r2SCAN+SOC run on Hf5Ge3 (space group P63/mcm), W(Ge) center, 1 of 12 replaced finished: N(E) within ~0.4 eV of E_F = 0.539 states/eV per atom
vdW-DF-C09 run on PbSnS3 (space group Pnma), Bi substituting for Sn, 1 in 8 (remark: doubtful: it includes the strain energy of another functional's geometry) finished: substitution energy E_sub = 1.13 eV
GGA-PBEsol run on Co2MoSi3 (space group R3m) finished: calculated electronic band gap = 0.25 eV
PET-MAD-S 1.6 (machine-learned potential) run on Y3Sn2Ge2 (space group Cmcm) finished: isotropic shear modulus μ (Hill approximation) = 39.21 GPa, modulus of elasticity (Hill average) = 97.63 GPa, highest phonon frequency at q = 0 for the cell used in the calculation = 199.7 cm-1, mixing energy relative to Y3Ge4 and Y3Sn4 in the Cmcm structure = 5.329 meV/atom, polycrystalline Poisson's ratio ν (Hill average) = 0.245, longitudinal sound speed in the polycrystalline material = 4.317 km s⁻¹
GGA-PBEsol run on Cd2Si2P3As (space group C2) finished: V/N = 21.6 A^3/atom
AM05 run on WAlO4 (space group Cmmm), Re(W) center, 1 of 4 replaced (remark: doubtful: it includes the strain energy of another functional's geometry) finished: substitution energy E_sub = 1.35 eV
HSE06 run on Ba2MgS2I2 (100) surface (space group I4/mmm), d_slab = 12.4 Å finished: CBM depth below vacuum = 2.02 eV
LDA run on Ti4AuC2As (space group P-6m2), Ag(Au) center, 1 of 4 replaced finished: N(E) within ~0.4 eV of E_F = 0.676 states/eV per atom